DFT results

The band of the O-H stretch of weakly hydrogen-bonded OH bonded to Si (the lower in wavenumber of 2 such; one mode per cell) at the reacting site before the step O-H* + Ir(MeCp)(chd) → O-Ir(chd)* + MeCpH (chd = 1,3-cyclohexadiene) on (101)-oriented alpha-cristobalite SiO$_2$ with 4.9 Q3 Si-OH surface sites per nm² (slab model with a cell area of 1.6 nm²) was studied in r2SCAN+rVV10 (remark: such values missed their lab check in r2SCAN+rVV10), where its harmonic wavenumber equals 3697 cm-1 and its harmonic wavenumber with D in place of H equals 2693 cm-1.
Within PBEsol on HSE06 geometries, a defect pair of C replacing O and Ba replacing Hf in monoclinic HfO$_2$ (space group #14) (charge +1, spin 1/2, on the O site with 3 Hf at a mean 2.08 Å, about C1 symmetry, nucleus: Hf with 7 O at 2.01 to 2.25 Å, 3.15 Å from the atom with the most spin) (remark: this charge is never the stable one; the isotropic part lacks core polarization) is found to have an isotropic ¹⁷⁷Hf hyperfine coupling a of 36.8 MHz and an axial ¹⁷⁷Hf hyperfine coupling b (A∥ = a + 2b) of 2.47 MHz.